Calculated properties

Formula, System, Theory, Remark, Isotropic hyperfine coupling constant of ⁶⁷Zn [MHz], ⁶⁷Zn dipolar hyperfine coupling T (A∥ = a_iso + 2T) [MHz]
wurtzite zinc(II) oxide, "nitrogen in an interstitial position, charge +2, spin 1/2, about Cs symmetry, nucleus: Zn with 4 O at 1.93 to 2.15 Å, 2.88 Å from the atom with the most spin, mean of 2 alike", r²SCAN on HSE06 geometries, this charge is never the stable one; the isotropic part lacks core polarization, 8.94, 1.13